Computed values

We ran r2SCAN on GdIr4B (Cmmm) and found that its bulk modulus is 250 GPa.
When Hg2MoSe2 (P63/mmc) is calculated with HSEsol, the calculated bandgap is 0.49 eV.